Calculated properties

- monoclinic MgPd$_3$Ag intermetallic (C2/c): r²SCAN interband ε$_2$ averaged over 800–2500 nm 26
- Zr2Co2Pd (P4/mbm): r²SCAN mean net atomic charge of Zr from Bader analysis 1.52 e, mean net atomic charge of Co from Bader analysis -1.01 e, mean net atomic charge of Pd from Bader analysis -1.04 e
- tetragonal Zr$_2$NbPd intermetallic (P4/mmm): r²SCAN volume per atom 19.3 Å3/atom
- hexagonal magnesium hafnium gallium carbide MgHf$_4$GaC$_2$ (P$\bar{6}$m2): r²SCAN ρλ product along the least favorable axis 77.3 ×10⁻¹⁶ Ω m²
- monoclinic Ag$_6$Au$_5$Ga intermetallic (C2/m): r²SCAN unscreened Drude plasma energy 7.13 eV, lowest of the three principal unscreened plasma energies 6.78 eV, localised surface plasmon Q factor (−ε$_1$/ε$_2$) for 633 nm light 3.5, solar energy absorption of an opaque layer 18 %, luminous transmittance of a 10 nm thick film 52 %, width of the hyperbolic frequency range 0.00 eV
- orthorhombic Ni$_{14}$RhAu intermetallic (Amm2): r²SCAN mean net atomic charge of Ni from Bader analysis 0.06 e, mean net atomic charge of Rh from Bader analysis -0.26 e, mean net atomic charge of Au from Bader analysis -0.53 e
- tetragonal lanthanum platinum aluminum silicide La$_2$Pt$_4$Al$_3$Si (P$\bar{4}$m2): r²SCAN shortest Pt–Al bond length 2.51 angstrom, shortest Pt–Si bond length 2.51 angstrom, shortest La–Pt bond length 3.29 angstrom
- triclinic C$_{18}$H$_{20}$Cu$_2$I$_2$N$_2$O$_4$S$_2$ (P$\bar{1}$): r2SCAN+rVV10 intralayer electron effective mass 4.9 m₀, m$_e$* (DOS) 6.8 m₀, 300 K effective density of conduction-band states N$_C$ 4.4e+20 per cm³, E$_{CB2}$ − E$_{CB1}$ 1.28 eV, m$_h$* 11 m₀, hole effective mass parallel to the layers 7.6 m₀
- orthorhombic yttrium chromium selenide YCrSe$_3$ (Pnma): r2SCAN shifted to the HSE06 gap refractive index n$_a$ at 589 nm 3.65, refractive index along the b axis at 589 nm 3.61, index of refraction for c-polarized light (589 nm) 3.76
- orthorhombic Ca1 O8 P2 Zr1 (Pnma): r²SCAN shortest P–O bond length 1.51 angstrom, shortest Zr–O bond length 2.05 angstrom, shortest Ca–O bond length 2.26 angstrom
- tetragonal Al1 In1 Ni2 Pd2 Ti2 (P$\bar{4}$m2): r²SCAN dip position in the reflection spectrum 670 nm, R$_{min}$ at the reflectivity dip 46 %
- cubic SrCaAgGa intermetallic (F$\bar{4}$3m): r²SCAN average Bader volume of Sr 20.1 Å3, average Bader volume of Ca 15.9 Å3, average Bader volume of Ag 35.1 Å3, average Bader volume of Ga 37.3 Å3
- tetragonal yttrium tin sulfide YSnS (P4/nmm): HSE theoretical E$_g$^SOC 0.00 eV
- monoclinic potassium hexabromostannate(IV): r2SCAN+rVV10 theoretical bandgap 2.14 eV
- tetragonal Ge2 Ni11 Te4 (P4mm): r2SCAN+rVV10 net magnetic moment μ 0.02 μB/atom
- SrCu4In2 (I4/mcm): r²SCAN real part of the dielectric constant at a wavelength of 633 nm -2.5, imaginary part of the relative permittivity at 633 nm 12
- CdGaCl5 (C2/c): r2SCAN+rVV10 enthalpy of formation -1.36 eV/atom
- orthorhombic potassium sodium silver iodide KNaAg$_2$I$_4$ (I222): r2SCAN+rVV10 effective mass of electrons along the crystallographic a axis 0.46 m₀, electron effective mass along [010] 0.52 m₀, effective electron mass in the c direction 1.0 m₀
- trigonal actinium iron gallium oxide Ac$_3$FeGa$_2$O$_9$ (P$\bar{3}$m1): HSE theoretical bandgap 3.46 eV
- tetragonal Ca1 Ge1 Pd2 Si1 (I4mm): r²SCAN elastic shear modulus 39.7 GPa, modulus of elasticity 106 GPa, Poisson's ratio σ 0.33, density ρ 6.52 g/cc, bulk modulus 105 GPa, universal elastic anisotropy (A$_U$) 0.33
- hexagonal YZnSn intermetallic (P6$_3$/mmc): r²SCAN g(E$_F$) 0.15 per eV per atom
- TiNbSnC (P-3m1), 119Sn Mössbauer spectrum: r²SCAN Sn Mössbauer isomer shift with respect to CaSnO$_3$ or SnO$_2$ 2.00 mm/s, QS(Sn) 2.30 mm/s, electric field gradient V$_{zz}$ at Sn -27.7 ×10²¹ V/m², η of the EFG at Sn 0.00
- orthorhombic tantalum vanadium boride Ta$_2$V$_3$B$_6$ (Cmmm): r²SCAN g(E$_F$) 0.33 per eV per atom
- 2H-NbSe2 (P63/mmc): r2SCAN+rVV10 bulk modulus 34.0 GPa [observed: bulk modulus = 41 GPa]
- cubic Mn$_3$Ni intermetallic (Fm$\bar{3}$m): r²SCAN m(Ni) 0.80 Bohr magnetons
- tetragonal platinum gallium silicide Pt$_4$GaSi (P4/mmm): r²SCAN Pt 5d partial density of states at the Fermi level per eV per Pt atom 0.085, Ga 4s partial density of states at the Fermi level per eV per Ga atom 0.029, Ga 4p partial density of states at the Fermi level per eV per Ga atom 0.11, Si 3p partial density of states at the Fermi level per eV per Si atom 0.16
- orthorhombic CaMgAg$_6$ intermetallic (Pmm2): r²SCAN volume per atom 18.9 Å3/atom
- Zr2Pt2AlBi (I-42d, tetragonal): r2SCAN with spin–orbit coupling magnitude of the valence-band spin splitting 6 meV, valence-band spin-splitting coefficient α 0.15 eV Å, CB spin splitting 60 meV, spin-splitting parameter α of the conduction band 0.52 eV Å
- olivine dimagnesium silicate: r2SCAN with spin–orbit coupling magnitude of the valence-band spin splitting 0.00 meV, valence-band spin-splitting coefficient α 0.00 eV Å, CB spin splitting 0.00 meV, spin-splitting parameter α of the conduction band 0.00 eV Å
- orthorhombic Cs1 H8 N3 (C222$_1$): r2SCAN with spin–orbit coupling magnitude of the valence-band spin splitting 0.00 meV, CB spin splitting 0.00 meV
- monoclinic UO$_2$(H$_2$AsO$_4$)$_2$·H$_2$O (C2/c): r2SCAN+rVV10 B/G ratio 1.91, longitudinal speed of sound 3.65 km/s, transverse speed of sound 2.03 km/s, mean acoustic wave velocity 2.26 km/s, Debye characteristic temperature 308 K, amorphous limit of the lattice thermal conductivity 0.90 W/m·K
- monoclinic cobalt platinum selenide CoPt$_2$Se$_6$ (C2/m): r2SCAN+rVV10 R at λ = 450 nm 45 %, R at λ = 550 nm 44 %, R at λ = 633 nm 42 %, R at λ = 650 nm 41 %